DFT results

HfO₄Zr in Pc, strontium–vacancy complex (Sr(Hf)–V(O)), an ordered alloy, in its lowest form at each charge by DD-r2SCAN (remark: not checked against measurements) → relaxation volume (charge -2, Fermi level at the valence band top) 11.3 Å³, relaxation volume (charge -2, Fermi level at the conduction band bottom) 7.0 Å³, slope of the formation energy with tensile biaxial strain in the (001) plane (charge -2, Fermi level at the valence band top) -190 meV/%, slope of the formation energy with tensile strain under uniaxial stress along [100] (charge -2, Fermi level at the valence band top) -16 meV/%
sp²-bonded amorphous BN with a single Sr interstitial, charge 0, mean over cells' lowest sites by DFT (r2SCAN) (remark: the glass is a bond-switching model; charge or spin leaves the guest in some cells) → Bader charge of Sr 1.64 e, net spin moment 0.0 μB
non-crystalline In–Ga–Zn oxide with [In]:[Ga]:[Zn] = 2:1:3, Ga atom (bonded to 4 O; 3.15 Å from the defect) at interstitial H (charge -1; as a hydroxyl; nearest metals Zn at 2.5 Å, Ga at 2.7 Å, Zn at 2.7 Å, In at 2.9 Å and In at 2.9 Å) by DFT (r2SCAN) (remark: not checked against measurements; a learned potential made the glass; it may ionize in a larger cell; metals trap two of the electrons, and in HSE06 such forms are almost never as stable as charge +1; includes a lasting rearrangement of the glass; without the cell's charged background, about 0.2 eV higher per unit of positive charge; with the core hole its sign may differ) → initial-state Ga 1s binding-energy shift (relative to its element's mean in the defect-free film) -0.23 eV, initial-state Ga 1s binding-energy shift (relative to the same atom without the defect) -0.40 eV
zinc-blende CSi, nitrogen–vacancy complex (N(C)–V(Si)), in its lowest form at each charge by DFT (r2SCAN) (remark: the spin is unsure; not checked against measurements) → relaxation volume (charge +1, Fermi level at the valence band top) 0.5 Å³, relaxation volume (charge +1, Fermi level at the conduction band bottom) 0.0 Å³, slope of the formation energy with tensile biaxial strain in the (001) plane (charge +1, Fermi level at the valence band top, minimum over orientations) -11 meV/%, slope of the formation energy with tensile biaxial strain in the (001) plane (charge +1, Fermi level at the valence band top, maximum over orientations) -8 meV/%, slope of the formation energy with tensile strain under uniaxial stress along [110] (charge +1, Fermi level at the valence band top, minimum over orientations) -45 meV/%, slope of the formation energy with tensile strain under uniaxial stress along [110] (charge +1, Fermi level at the valence band top, maximum over orientations) 37 meV/%